With r2SCAN, we obtain for Hg6MgZnS6Se2 [Cm, #8] an electron effective mass of 0.05 m_e.
Calculations on a cryolite-type Na3ScCl6(010) slab (thickness t = 7.2 Å) with PBE yield a mean distance to the nearest neighbour of 2.516 Å, a distance between the film's outermost nuclei of 7.564 Å and a shortest distance between two atoms of 2.360 Å.
Calculations on the (100) facet of tantalum tungsten nitride TaWN2 [Imm2, #44] (thickness t = 4.3 Å) with optB88-vdW yield a work function of 4.39 eV.
With PBEsol, we obtain for the (100) surface of HfSiS [P4/nmm] (7.0 Å film) a surface energy of 1.69 J/m2.